Simulation summary

undercoordinated C atom substituting for Si in the topmost layer and bonded only to three C near the boundary between SiO2 and the polar faces of 4H-SiC (model 4), 0.9 Å into the 4H-SiC from interface 1, the Si face, (0001), of 4H-SiC against SiO2, total charge +1, reaction: C-H + H on an anion → bare C + H2 by HISS (remark: one path at one site in one model; the same calculation in HSE06 missed its lab check) → energy of the transition state relative to the neutral dangling bond alone, H2 in the gas and a hole at the valence edge of 4H-SiC -0.51 eV, energy of the final state relative to the neutral dangling bond alone, H2 in the gas and a hole at the valence edge of 4H-SiC -1.56 eV
a C dangling bond (backed by three Si) near the interface of Al2O3 on 4H-SiC(0001), 0.9 Å into the 4H-SiC from interface 2, the C face, (000-1), of 4H-SiC against Al2O3, total charge +1, reaction: among the atoms of C-H + H in a bond of the channel, a step that breaks C-Si, C-H and Al-H and forms C-H and C-Al by r²SCAN (remark: one path at one site in one model; a more direct path may be much lower; the same calculation in HSE06 missed its lab check) → energy of the transition state relative to the neutral dangling bond alone, H2 in the gas and a hole at the valence edge of 4H-SiC -0.48 eV